DFT results

formula  system  method  remark  result
Si• with Ge, O and Si back bonds near the interface of HfO2/SiO2 on Si0.75Ge0.25(001) coherently strained to Si  0.6 Å into the Si0.75Ge0.25 from interface 1, the upper (001) face of Si0.75Ge0.25 against SiO2, total charge -1, reaction: Si-H + H in a bond of the channel → bare Si + H2  r2SCAN meta-GGA  one path at one site in one model; the bonds that change differ from those named; an end point may not be fully relaxed; the same calculation in HSE06 missed its lab check  energy of the initial state relative to the neutral dangling bond alone, H2 in the gas and an electron at the conduction edge of Si0.75Ge0.25 1.01 eV
SiO2/Si0.75Ge0.25(001) interface with the Si0.75Ge0.25 strained to Si  Si dangling bond (backed by two Si and one Ge, a centre of the Pb family) near the interface, 0.9 Å into the Si0.75Ge0.25 from interface 1, total charge -1, reaction: Si-H + H in a bond of the channel → bare Si + H2  HISS  one path at one site in one model; the bonds that change differ from those named; the same calculation in HSE06 missed its lab check  energy of the initial state relative to the neutral dangling bond alone, H2 in the gas and an electron at the conduction edge of Si0.75Ge0.25 -0.28 eV; energy of the transition state relative to the neutral dangling bond alone, H2 in the gas and an electron at the conduction edge of Si0.75Ge0.25 0.84 eV